Q: What does DFT (r2SCAN) give for magnesium at the Σ7 (321)[-111] symmetric tilt grain boundary in body-centered cubic molybdenum (one solute atom per 0.93 nm²) (remark: this method missed its lab check)?
A: The ΔE_seg for the most stable segregation site, bulk Mo substitutional reference (negative = attractive) is -0.50 eV.